Formula; Space group; System; Functional; Result
Ru2TaTi; P4/mmm, No. 123; biaxial ε_∥ = +2%, (110) plane; PET-MAD-S 1.6 (machine-learned potential); "E_strained − E_unstrained 9.874 meV per atom; ⟨σ_∥⟩ (tension positive) 4.949 GPa"
In2TeS; Fmmm, No. 69; +2.4% [100]/[010] shear strain; LDA; "nearest-neighbor distance averaged over all atoms 2.772 Å; minimum first-shell distance around Te 2.791 Å; maximum distance from Te to its first-shell neighbors 2.791 Å"